Calculated properties

[HSE06-D3(BJ)//r²SCAN+rVV10] hydroxylated monoclinic HfO2(001) surface bearing 7.6 bridging OH per nm², reaction O-H* + O-SiCl3* → (O)2SiCl2* + HCl (later ligand exchange; following O-H* + SiCl4 → O-SiCl3* + HCl; the grafted Si is bonded to two O and one OH of the surface), 1.06 nm² cell: calculated gap of the thin slab with its surface states (before the step) = 5.00 eV, highest occupied level of the slab (before the step, relative to vacuum) = -8.03 eV, lowest unoccupied level of the slab (before the step, relative to vacuum) = -3.03 eV, calculated gap of the thin slab with its surface states (after the step, with any gaseous product gone) = 5.59 eV, highest occupied level of the slab (after the step, with any gaseous product gone, relative to vacuum) = -8.12 eV, lowest unoccupied level of the slab (after the step, with any gaseous product gone, relative to vacuum) = -2.53 eV
[LAK on r²SCAN geometries] amorphous multicomponent oxide with In, Ga and Zn cations in a mole ratio of 1:1:4, Ga atom (bonded to 4 O at 1.81 to 1.87 Å), defect-free, quenched sample 6 (remark: such values missed their lab check; a learned potential made the glass): quadrupole coupling C_Q of ⁷¹Ga = 11.4 MHz
[HSE06] Al on Ga's site with added H near the interface of amorphous Al2O3 on β-Ga2O3(-201), 0.5 Å into the β-Ga2O3 from interface 1 (remark: one site in one model; shallow levels aren't counted): stable charge across the gap of β-Ga2O3 = 1 e
[PBEsol on r²SCAN+rVV10 geometries] a shorted capacitor of wurtzite AlN (0001) between Pt(111) electrodes, 8 cation planes thick, fcc Pt strained to fit the film, abrupt single-domain model, with 1/3 N added for each outermost cation at its top interface, polarized away from the top interface (remark: not checked against measurements; an electrode reconstructed; an electrode reconstructed in the reference capacitor; includes any change in the interface's reconstruction): energy change from the stoichiometric interface (relative to N2 at 0 K, uncorrected) = 0.88 eV per N added
[optB88-vdW//rev-vdW-DF2] the reaction Ru(PhEt)(chd)* → Ru(cyclo[C(CH2CH2)CHCHCHCHCH])(chd)* + H* on Ru(10-15) precovered with 5.9 O per nm², 1.69 nm² cell, PhEt: ethylbenzene, chd: 1,3-cyclohexadiene (remark: the same calculation in rev-vdW-DF2 missed its lab check on clean surfaces' barriers; the layer rearranges into a higher form than its reference, and a lower one may exist; the search may have missed a lower arrangement of the layer): energy of the transition state relative to the gas-phase reactant = -2.59 eV
[DD-PBE0 on HSE06 geometries] bixbyite In2O3 in Ia-3, Pd on In's site, charge 0, spin 1/2, on the In site with 6 O at a mean 2.18 Å, about Ci symmetry, nucleus: In with 6 O at 2.14 to 2.24 Å, 3.35 Å from the atom with the most spin, mean of 2 alike, the higher in axial coupling's size of 2 such (remark: the sign means little, as η is near 1): quadrupole coupling eQVzz/h of ¹¹⁵In = -74.7 MHz
[r²SCAN] TiC in Fm-3m, Na migration by the vacancy mechanism, on Ti's site, paired with a vacancy of Ti, rich limits set by the pure elements or spontaneous vacancies, ignoring other compounds (remark: this method missed its lab check; a lower path may be missing; diffusion in real samples may be far faster): activation energy of diffusion with equilibrium vacancies (Ti-rich) = 7.54 eV, activation energy of diffusion with equilibrium vacancies (C-rich) = 6.74 eV
[LDA] wurtzite ZnO with 8.33% Cd on the cation sublattice, (0001) film at +2% biaxial strain, one quasi-random Zn44Cd4O48 cell, lowest unconstrained path found for polarization reversal in 48 formula units (remark: not checked against measurements): switching barrier = 55.6 meV per formula unit
[rev-vdW-DF2] reaction Ti(N(CH3)2)2Cl2* → Ti(N(CH3)2)2Cl* + Cl* on Al-terminated γ-TiAl(110) precovered with 7.3 Cl per nm², 1.37 nm² cell (remark: this method missed its lab check on clean surfaces' barriers; the layer has a lower arrangement that the search missed; the saddle has no imaginary mode on a rigid slab; the surface itself rearranges; counts from the reactant's rearranged layer; the top may be too high, as its layer is in a higher form than the reactant's; the search may have missed a lower arrangement of the layer; may include a further rebuilding of the surface; the layer is metastable; any barrier to entering the layer is left out): energy of the transition state relative to the gas-phase reactant = -0.31 eV
[r²SCAN+rVV10] polar Pca2_1 Hf0.5Zr0.5O2(001) slab between the Ti faces of two TiN(111) electrodes shorted together, 8 cation planes thick, ordered alloy, rock-salt TiN strained to fit the film, abrupt single-domain model, polarization counted from cubic fluorite, with Hf in place of all the outermost cations at its top interface, polarized toward the top interface (remark: the same calculation in HSE06 missed its lab check): electron barrier (interface that the polarization points away from) = 0.91 eV, electron barrier (interface that the polarization points toward) = 0.99 eV, hole barrier (interface that the polarization points away from) = 3.72 eV, hole barrier (interface that the polarization points toward) = 3.64 eV
[ωB97M-V/C-PCM//B3LYP-D4] the aqueous oxidation of the Si-As bond of SiF3-AsH2 (a cluster model of arsenic-doped silicon) by H2O2, 3 further explicit waters, etchant at 1 mol/L, multistep oxidation (remark: this method missed its lab check): Gibbs energy barrier at 25 °C (largest rise from the reactants or any minimum reached first) = 75.8 kJ/mol, log10 of the Eyring rate per bond in s⁻¹ (25 °C, 1 mol/L of etchant) = -0.5
[HSE06 on r²SCAN+rVV10 geometries] polar Pca2₁ phase of HfO2 with 3.12 cat.% Ca and 3.12 cat.% W, stress-free, one quasi-random Hf30CaWO64 cell, uniform polarization reversal with the polar and spacer layers swapping roles (remark: not checked against measurements; may be too low, as this method's own top may lie elsewhere; another path to the same state is lower): switching barrier = 29.6 meV per formula unit